At the r2SCAN+D3(BJ) level, Ti2Al in Pnma shows a volume of 16.2 Å³/atom.
At the PBEsol level, CdIrAlSn in Cmc21 shows a volume of 18.7 Å³/atom.
According to r²SCAN, Hf6C3N2O in C2/m has a volume of 12.1 Å³/atom.
At the PBEsol level, ScAlSe2Te in Imm2 shows a volume of 25.0 Å³/atom.
According to r²SCAN, Sc5RuAu4 in P4/mmm has a volume of 18.7 Å³/atom.
According to PBEsol, Sc3RhIn3Sn2 in P-62m has a volume of 21.3 Å³/atom.
At the MACE-MPA-0 (machine-learned potential) level, CrMoFe8Rh2 in P-4m2 shows a volume of 12.2 Å³/atom.
According to r²SCAN, Ge3Si2 in Imm2 has a volume of 21.6 Å³/atom.
According to MACE-MPA-0 (machine-learned potential), SrFeRhP2 in I-4m2 has a volume of 17.7 Å³/atom.
According to r²SCAN, Zr2TaRh in P4/mmm has a volume of 18.9 Å³/atom.
At the PBEsol level, Ti3AlN in Cmcm shows a volume of 13.6 Å³/atom.
According to rVV10, TaSn3S2Se6 in P2/m has a volume of 25.8 Å³/atom.